First-principles data

ordered LuAl₀.₅Ga₀.₅C (#6) / r²SCAN / calculated band gap 0.00 eV
K₂CdGeO₄ (#82), (100) surface, 14.7-Å-thick slab / GGA-PBEsol / calculated band gap 2.08 eV
AlGeO₃ (#162), (112̄0) surface, 7.3-Å-thick slab / HSE / calculated band gap 4.06 eV
Ni₂Cu₃Al₃ (#189), (101̄0) surface, 5.6-Å-thick slab / HSEsol / calculated band gap 0.00 eV
ZrO₂ (#137) / HSE / calculated band gap 5.74 eV [expt.: band gap 5.8 eV (tetragonal)]
NbCr (Pm-3m), (110) surface, 8.7 Å film / HSE / calculated band gap 0.00 eV
MgAgBi, (110) slab, t ≈ 12 Å, outermost Ag atoms replaced with Hg / HSE / calculated band gap 0.00 eV
Ca₃AlO (#221) / r²SCAN-L / calculated band gap 0.00 eV
LaBiO₄, (001) slab, thickness: approx. 10 Å, indexing: ordered cell, substitution: Se for outermost O / HISS / calculated band gap 1.33 eV
NaCa₃Bi₂H (#71) / GGA-PBEsol / calculated band gap 0.82 eV
CaCu₄Zn₂ (#139) / HSE12s / calculated band gap 0.00 eV
CaMg2AsSb (P3m1), (11-20) surface, 11.2 Å film / r²SCAN+rVV10 / calculated band gap 1.40 eV
BaZnOS (#29), (100) surface, 12.5-Å-thick slab / vdW-DF3-opt1 / calculated band gap 1.86 eV [expt.: bulk BaZnOS (orthorhombic): band gap 3.9 eV]
KAuSe (#63), (010) surface, 12.2-Å-thick slab / HSE / calculated band gap 2.77 eV
Nb₃WMo₂ (#74), (001) surface, 20.3-Å-thick slab / HSE / calculated band gap 0.00 eV
AlGa2Si3P3 (Cm) / AM05 / calculated band gap 1.03 eV
Mg₂IrZn₂ (#15), (001) surface, 6.6-Å-thick slab / r²SCAN+SOC / calculated band gap 0.00 eV
Li₄ZnN₂ (#166) / mBEEF / calculated band gap 1.63 eV
SrCuO₄ (#2) / PBEsol+DMFT / calculated band gap 1.24 eV
Pt₂NiCu₃, (001) slab, thickness: approx. 11 Å, indexing: ordered cell, substitution: Co for outermost Cu / r²SCAN / calculated band gap 0.00 eV
MgY₂Te₄ (#12), (010) surface, 10.6-Å-thick slab / GGA-PBEsol / calculated band gap 1.10 eV
Hf₃MnPd₂ (#99) / AM05 / calculated band gap 0.00 eV
Rb₂CuAuBr₆ (#139) / HSE / calculated band gap 1.28 eV
CoPt₃Ni₂ (#65), (010) surface, 17.0-Å-thick slab / r²SCAN / calculated band gap 0.00 eV
V₂Al₃ (#213), (001) surface, 8.3-Å-thick slab / HSEsol / calculated band gap 0.00 eV
Ag2CuIn4 (C2/m), (110) surface, 12.2 Å film / BEEF-vdW / calculated band gap 0.00 eV
Nb2CoNi3 (P63/mmc), (10-10) surface, 12.3 Å film / r²SCAN / calculated band gap 0.00 eV
LiGaSi₂O₆ clinopyroxene (#15), (001) surface, 5.0-Å-thick slab / HSE / calculated band gap 3.61 eV
ZnAlPS (#160) / LDA (remark: doubtful: the result may owe much to the strain of another method's geometry) / calculated band gap 1.81 eV
HfSSe (C2/m) / HSE06+D3(BJ) / calculated band gap 1.38 eV
AgCuF₃ (#62) / HISS (remark: doubtful: the cells may differ in a second way, such as a distortion that only some of them made, so their differences needn't come from the stated change) / calculated band gap 4.29 eV
ordered BeZn₀.₅Cd₀.₅S₀.₅Te₁.₅ (#5) / r²SCAN / calculated band gap 1.82 eV